[LC-ωPBE-D3(BJ)/SMD//B3LYP-D4] aqueous-phase hydrolysis of the Si-Ge linkage by water in the Si(GeH₃)₂(OH)-GeH₃ cluster representing SiGe, microsolvated by 3 additional waters, in pure water, associative channel (remark: this method missed its lab check): Gibbs energy of the product complex relative to the separated reactants (25 °C) = -54.9 kJ/mol
[ωB97M-V/C-PCM//B3LYP-D4] aqueous cleavage of the Sn-O bond of Sn(OH)3-OIn(OH)2(H2O) (a cluster model of an oxide of In, Ga, Zn or Sn, such as IGZO or ITO) by H3PO4, 3 extra explicit H2O, [etchant] = 1 M, incoming ligand coordinates to the metal first (remark: this method missed its lab check; includes the metal's uptake of water; the metal may hold too few waters; forms with a further bridge, which can be much lower, were left out): Gibbs energy of the product complex relative to the separated reactants (25 °C) = -84.5 kJ/mol
[ωB97M-V/SMD//B3LYP-D4] Si–Si bond scission by OH⁻ in water for the silicon model cluster Si(OH)₃–SiH₃, explicit solvation by 3 further H2O, 1 mol dm⁻³ etchant, by an associative mechanism (remark: this method missed its lab check): Gibbs energy of the product complex relative to the separated reactants (25 °C) = -123.1 kJ/mol
[PBE0-D3(BJ)/SMD//B3LYP-D4] the aqueous cleavage of the Si-Si bond of SiH(SiH3)(OH)-SiH3 (a cluster model of silicon) by HF2⁻, 3 further explicit waters, etchant at 1 mol/L, associative path (remark: this method missed its lab check): Gibbs energy of the product complex relative to the separated reactants (25 °C) = -72.8 kJ/mol
[LC-ωPBE-D3(BJ)/SMD//B3LYP-D4] SiF-Si + OH⁻ reaction in water (Si–Si cleavage below the dimer, H-capped Si9 cluster of Si(100)), explicit solvation by 3 further H2O, 1 mol dm⁻³ etchant, by an associative mechanism (remark: this method missed its lab check): Gibbs energy of the product complex relative to the separated reactants (25 °C) = -97.7 kJ/mol
[ωB97M-V/SMD//B3LYP-D4] rupture of the Ti–O linkage of Ti(OH)₃–OSi(OH)₃ (a molecular model of titanium silicate) on reaction with HCl in water, explicit solvation by 3 extra waters, 1 molar etchant in preassociated form, bond from metal to entering group formed first (remark: this method missed its lab check; includes the metal's uptake of water; the metal may hold too few waters; forms with a further bridge, which can be much lower, were left out): Gibbs energy of the product complex relative to the separated reactants (25 °C) = 9.9 kJ/mol
[r2SCAN-D4/SMD//B3LYP-D4] Sn–O cleavage reaction Sn(OH)₃–OSi(OH)₃ + H₂O₂ in water (tin silicate cluster model, O–O bond unbroken), 3 extra explicit H2O, [etchant] = 1 M, incoming ligand coordinates to the metal first (remark: this method missed its lab check; includes the metal's uptake of water; the metal may hold too few waters; forms with a further bridge, which can be much lower, were left out): Gibbs energy of the product complex relative to the separated reactants (25 °C) = -20.1 kJ/mol
[ωB97M-V/SMD//B3LYP-D4] H₃PO₄-assisted hydrolysis of the Si–O bond in the SiO₂ cluster model Si(OH)₃-OSiH₃ in aqueous solution, explicit solvation by 3 further H2O, 1 mol dm⁻³ etchant, by an associative mechanism (remark: this method missed its lab check): Gibbs energy of the product complex relative to the separated reactants (25 °C) = 24.0 kJ/mol
[DLPNO-CCSD(T)/CBS//B3LYP-D4 plus ωB97M-V/SMD solvation] Si–H bond rupture in aqueous medium with F⁻ as the etching species (SiGe represented by the cluster Si(GeH₃)(OH)₂–H), explicit solvation by 3 further H2O, 1 mol dm⁻³ etchant, by an associative mechanism (remark: this method missed its lab check): Gibbs energy of the product complex relative to the separated reactants (25 °C) = -65.1 kJ/mol
[PBE0-D3(BJ)/SMD//B3LYP-D4] the aqueous oxidation of the Ge-Si bond of Ge(SiH3)(OH)2-SiH3 (a cluster model of SiGe) by H2O2 with NH3, 3 further explicit waters, etchant at 1 mol/L, its parts already together, multistep oxidation (remark: this method missed its lab check): Gibbs energy of the product complex relative to the separated reactants (25 °C) = -415.3 kJ/mol
[PBE0-D3(BJ)/SMD//B3LYP-D4] wet-etch step in which aqueous HF₂⁻ and NH₄⁺ together break the Si-Ge bond of the SiGe model Si(GeH₃)(OH)₂-GeH₃, associative route in 1 M pre-associated etchant with 3 extra explicit solvent waters (remark: this method missed its lab check): Gibbs energy of the product complex relative to the separated reactants (25 °C) = -74.7 kJ/mol
[ωB97M-V/SMD//B3LYP-D4] aqueous Al(OH)₂(H₂O)-SbH₂ + HF reaction (Al–Sb cleavage, AlSb cluster model), 3 extra explicit H2O, [etchant] = 1 M, incoming ligand coordinates to the metal first (remark: this method missed its lab check; includes the metal's uptake of water; the metal may hold too few waters): Gibbs energy of the product complex relative to the separated reactants (25 °C) = -116.4 kJ/mol
[ωB97M-V/C-PCM//B3LYP-D4] aqueous oxidation of the Si-As bond of SiH2(OH)-AsH2 (a cluster model of arsenic-doped silicon) by peracetic acid, reactants plus 3 explicit H2O, etchant conc. 1 M, multistep oxidative route (remark: this method missed its lab check): Gibbs energy of the product complex relative to the separated reactants (25 °C) = -368.2 kJ/mol
[ωB97M-V/SMD//B3LYP-D4] attack of OH⁻ in water that breaks the Si-Si dimer bond (SiF-Si) of a nine-atom Si(100) cage capped with H (a silicon cluster model), explicit solvation by 3 further H2O, 1 mol dm⁻³ etchant, by an associative mechanism (remark: this method missed its lab check): Gibbs energy of the product complex relative to the separated reactants (25 °C) = -111.0 kJ/mol
[ωB97M-V/SMD//B3LYP-D4] aqueous GaF₂(H₂O)-OGa(OH)₂(H₂O) + H₃PO₄ reaction (Ga–O cleavage, Ga₂O₃ cluster model), 3 extra explicit H2O, [etchant] = 1 M, incoming ligand coordinates to the metal first (remark: this method missed its lab check; includes the metal's uptake of water; the metal may hold too few waters; forms with a further bridge, which can be much lower, were left out): Gibbs energy of the product complex relative to the separated reactants (25 °C) = -20.4 kJ/mol
[ωB97M-V/SMD//B3LYP-D4] rupture of the Ti–O linkage of Ti(OH)₃–OSi(OH)₃ (a molecular model of titanium silicate) on reaction with H₃PO₄ in water, 3 extra explicit H2O, [etchant] = 1 M, incoming ligand coordinates to the metal first (remark: this method missed its lab check; includes the metal's uptake of water; the metal may hold too few waters; forms with a further bridge, which can be much lower, were left out): Gibbs energy of the product complex relative to the separated reactants (25 °C) = 2.9 kJ/mol